Compound & Symmetry & Theory & Remark & Result \\
\hline
W$_2$Se$_5$O & I4/mmm & DFT (r2SCAN) & doubtful: the cell and its end members may not have kept one structure & excess enthalpy over a mechanical mixture of Pm$\bar{3}$m WO$_3$ and Pm$\bar{3}$m WSe$_3$ 59.97 meV per atom \\
ScYGe$_2$O$_7$ & C2 & LDA (VWN) & - & calculated minimum direct band gap 4.031 eV \\